Calculated properties

Q: What does rMS-RPBEl give for trigonal Ta3TiC2Pb2 [No. 156]?
A: The V/N is 16.1 Å³ per atom.

Task: estimate the DFT-PBEsol result for orthorhombic Cs2K2ZrSe4 [No. 21] (remark: doubtful).
Answer: hole effective mass mh* harmonically averaged over directions 4.912 m_e

Q: What does MACE-MPA-0 (machine-learned potential) give for rhombohedral SrP2PtO6 [No. 166]?
A: The V/N is 13.1 Å³ per atom.

Q: What does DFT-HSE06 give for orthorhombic Ti8SnGeN4O2 [No. 44] ((001) plane strained biaxially by -3.6%, remaining dimensions unchanged)?
A: The DOS within ~0.4 eV of EF is 0.371 states/eV per atom.

Q: What does r2SCAN+rVV10 give for monoclinic Hf2TiTe6 [No. 12] (+2% biaxial strain parallel to (100))?
A: The DOS within ~0.2 eV of EF is 0.258 states/eV per atom.

Task: estimate the DFT-PBEsol result for rhombohedral CuSe [No. 160].
Answer: 589 nm reflectivity 80.34 %, RI at 589 nm 0.287, extinction coefficient at 589 nm 2.044, RI at 193 nm 1.776 and extinction coefficient at 193 nm 1.581

Q: What does DFT-PBEsol give for rhombohedral TiBi2FeO6 [No. 148]?
A: The DOS within ~0.2 eV of EF is 0.382 states/eV per atom, the spin polarisation near the Fermi level is -99.71 % and the max. atomic spin moment ms is 3.572 μ_B.

Q: What does BLYP give for YGeTaO6 [P-31m] (remark: doubtful)?
A: The hole effective mass mh* harmonically averaged over directions is 4.367 m_e.

Task: estimate the DFT-HSE06 result for monoclinic LaBiO4 [No. 15] (uniaxially strained by -0.5% along [010]).
Answer: calculated Eg 2.62 eV

As measured, CuGaO2 (delafossite) has an optical gap of 3.6 eV (direct absorption edge).
Task: estimate the GW (G0W0 from PBEsol) result for 2H-CuGaO2 [No. 194].
Answer: calculated Eg 2.15 eV

Task: estimate the DFT-r2SCAN result for monoclinic MnGe2 [No. 12] (remark: doubtful).
Answer: formation energy from the elements 0.16 eV/atom

Q: What does DFT-r2SCAN give for tetragonal Mo3Cr2 [No. 123]?
A: The crystallographic density Dx is 9.309 g/cc, the ⟨dNN⟩ is 2.620 angstrom, the a-axis lattice constant is 3.036 angstrom, the unit cell dimension c is 15.17 angstrom and the Mo-site bond distance averaged over the first neighbor shell is 2.754 angstrom.